Simulation summary

We ran r²SCAN+rVV10 on a surface Ni atom (bonded to H, 6 Al and 4 Ni, and to Si of the adsorbate; level with the adsorbate-free surface's top heavy atom; one of 2 alike) beside reacted trisilylamine (split into H7NSi3 (on Al and Ni) and 2 × H (on Ni)) on bare NiAl(110) surface (at a coverage of 1.08/nm²) (remark: other products may be lower) and found that its d(Ni–H) is 1.60 Å, its minimum Ni–Al bond length is 2.46 Å, its longest Ni–Al bond length is 2.57 Å, its smallest bond length d(Ni–Ni) is 2.80 Å, its longest Ni–Ni bond length is 2.93 Å and its substrate–adsorbate bond distance d(Ni–Si) is 2.38 Å.
We ran r²SCAN+rVV10 on a surface Ni atom (bonded to H and 4 Si, and to Si of the adsorbate; 0.1 Å above the adsorbate-free surface's top heavy atom) beside reacted SiH2 (split into SiH (on Ni and Si) and H (on Ni)) on bare NiSi(010), in the setting Pnma, whose b is the shortest axis (coverage 0.89 per nm²) (remark: the thin slab distorts; the surface is metastable, as it has a lower form; other products may be lower) and found that its d(Ni–H) is 1.66 Å, its minimum Ni–Si bond length is 2.27 Å, its longest Ni–Si bond length is 2.44 Å and its substrate–adsorbate bond distance d(Ni–Si) is 2.28 Å.